1. BaMgO2 [Pnma]: PET-OMat-S (machine-learned potential) (remark: without LO-TO splitting) highest-frequency Γ mode without LO–TO splitting 664 cm⁻¹